According to AM05, TaNbPt<sub>2</sub>Pd<sub>8</sub> in C2/m (remark: doubtful: it includes the strain energy of another functional's geometry) has a formation energy referenced to the Cmmm phases of NbPtPd<sub>4</sub> and TaPtPd<sub>4</sub> of 0.063 meV per atom. According to HSE06, ZrZnCu<sub>4</sub> in F-43m has a Poisson's ratio (Hill) of 0.297, a v<sub>L</sub> (polycrystal) of 5.072 km s⁻¹, a transverse acoustic velocity v<sub>T</sub> in polycrystalline form of 2.727 km s⁻¹ and a θ<sub>D</sub>^el of 376.8 K. At the r²SCAN level, Sn<sub>2</sub>Ge<sub>5</sub>Si in P3m1 (+1.5% uniaxial strain along [0001]) shows a strain energy of 2.416 meV per atom and an applied uniaxial stress (σ > 0 for tension) of 2.012 GPa. According to LAK, MgNbZnNi in F-43m has a heat of formation of -0.03 eV per atom. According to HSE12s, In2B3As3Sb2 in Imm2 (at 16 GPa) has a density of states within about 0.2 eV of the Fermi energy of 0.307 states/eV per atom. According to PET-MAD-S 1.6 (machine-learned potential), Be<sub>2</sub>TeSe in Cmmm has a transverse acoustic velocity v<sub>T</sub> in polycrystalline form of 2.720 km s⁻¹ and a θ<sub>D</sub>^el of 327.6 K. According to HSE06, LaCuTe2 in P-421m has a largest normal-mode wavenumber at the simulation cell's Brillouin-zone center of 153.4 cm-1. According to EV93, Cs<sub>2</sub>MgI<sub>3</sub>Cl in Immm has an average electronic part of the relative permittivity of 3.083 and a polarization-averaged long-wavelength refractive index of 1.756. At the r²SCAN level, Pb<sub>3</sub>ZnSe<sub>4</sub> in I-42m (remark: without LO-TO splitting) shows a highest Γ-point phonon frequency of 168 cm-1. According to r²SCAN, SiGe<sub>3</sub>O<sub>8</sub> in P-4 (-1.2% biaxial strain in the (001) plane) (remark: without LO-TO splitting) has a highest Γ-point phonon frequency of 1047 cm-1. According to revPBE0, rhombohedral lithium metaniobate in R3c (at 12 GPa) has a calculated energy band gap of 6.01 eV. Measurements on LiNbO3 (R3c) at ambient pressure find a band gap of 4.0 eV (approximate value). At the GW (G₀W₀@r²SCAN) level, NaIrS<sub>2</sub> in R3m shows a calculated energy band gap of 1.77 eV. According to r²SCAN, Y<sub>2</sub>HfTi<sub>3</sub>Ir<sub>4</sub> in C222 (-1.6% uniaxial strain along [100]) has a cell length a of 5.959 angstrom, a unit cell dimension b of 10.87 angstrom, a c lattice constant of 6.088 angstrom, a ρ<sub>calc</sub> of 10.69 g cm⁻³, an avg. NN distance r<sub>NN</sub> of 2.679 angstrom and a distance from hafnium to the closest atom in its first coordination shell of 2.611 angstrom. According to PET-OMAD-S (machine-learned potential), IrNi in P4/mmm has an elastic stiffness c44 of 180.6 GPa, a Poisson's ratio (Hill) of 0.286, a v<sub>L</sub> (polycrystal) of 5.263 km s⁻¹, a transverse acoustic velocity v<sub>T</sub> in polycrystalline form of 2.881 km s⁻¹ and a θ<sub>D</sub>^el of 414.6 K. At the MVS level, K<sub>2</sub>SnNbO<sub>6</sub> in Fm-3m shows a calculated energy band gap of 0.00 eV. According to PET-MAD-S 1.6 (machine-learned potential), BeCdPo<sub>2</sub> in Pmn2<sub>1</sub> has a volume per atom of 30.9 Å^3/atom. According to DD-PBE0, 4H-SnS2 in P63mc has a calculated direct gap E<sub>g</sub>,dir of 2.470 eV. In experiments on SnS2 (CdI2 type (C6), P-3m1), the smallest direct gap is 2.88 eV (direct transition, optical absorption). At the LDA level, HfNb2N in P4/nmm (+3% biaxial strain in the (001) plane, other dimensions held) (remark: doubtful: the average over energy may be far from the value at the Fermi level itself, and can even change the other way) shows a density of states within about 0.2 eV of the Fermi energy of 0.745 states/eV per atom. At the HSE06 level, Ba<sub>2</sub>OsBiO<sub>6</sub> in R-3 (-1.5% uniaxial strain along [1-100]) (remark: not the ground state; doubtful: the cells may differ in a second way, such as a distortion that only some of them made, so their differences needn't come from the stated change) shows a lowest zone-centre optic mode frequency (negative when imaginary) of 35.64 cm-1. At the r²SCAN level, InAu<sub>2</sub>Bi in Pm (at 4 GPa) shows a lowest zone-centre optic mode frequency (negative when imaginary) of 25.63 cm-1. At the PBEsol level, CuCdAlS<sub>3</sub> in Cm (remark: doubtful) shows an orientationally averaged effective hole mass (harmonic average) of 0.451 m0. According to EAM (force field), ZrPd<sub>3</sub>Au<sub>2</sub> in Cmmm (-2% biaxial strain in the (001) plane) has a lowest zone-centre optic mode frequency (negative when imaginary) of 72.42 cm-1. According to PBEsol, ZrGa2Ge in I4/mmm has a volume per atom of 16.9 Å^3/atom. According to r²SCAN+SOC, TiMoCAs in P6<sub>3</sub>mc has a heat of formation of -0.67 eV per atom. According to TM, NbRuPdCu in Pmmm has a density of states within about 0.2 eV of the Fermi energy of 0.276 states/eV per atom and an average band velocity magnitude at E<sub>F</sub> of 4.411 10⁵ m/s. At the optB86b-vdW level, Mg<sub>5</sub>OSe<sub>4</sub> in I-4m2 (remark: doubtful: it includes the strain energy of another functional's geometry) shows a heat of formation of -1.51 eV per atom. At the r²SCAN level, Mg<sub>2</sub>GeSi in Amm2 shows a ρ<sub>calc</sub> of 3.245 g cm⁻³, an avg. NN distance r<sub>NN</sub> of 2.617 angstrom, a cell length a of 3.709 angstrom, a unit cell dimension b of 4.089 angstrom, a c lattice constant of 10.08 angstrom and an average Ge-site bond length (9 nearest neighbors) of 2.797 angstrom. At the r²SCAN level, TlGeSbBr<sub>6</sub> in P312 (remark: without LO-TO splitting) shows a highest Γ-point phonon frequency of 175 cm-1. According to BEEF-vdW, Ag<sub>2</sub>Ga<sub>2</sub>SSe<sub>3</sub> in R3m has a heat of formation of -0.05 eV per atom. At the rSCAN level, Cd3ZnS4 in Pmm2 (remark: doubtful: it includes the strain energy of another functional's geometry) shows a heat of formation of -0.83 eV per atom. According to HSE06, Ga5Al3As8 in P3m1 has a calculated energy band gap of 1.64 eV. At the r²SCAN+rVV10 level, NaLuO<sub>2</sub> in P6<sub>3</sub>/mmc (-2% uniaxial strain along [1-100]) shows a volume per atom of 12.9 Å^3/atom.